crystal & space group & functional & remark & energy relative to the composition-weighted average of BaCaW2O8 and BaCaMo2O8 in their I-4 forms [meV per atom] \\
\hline
BaCaMoWO8 & I-4 & r2SCAN meta-GGA & doubtful: it includes the strain energy of another functional's geometry & -1.207 \\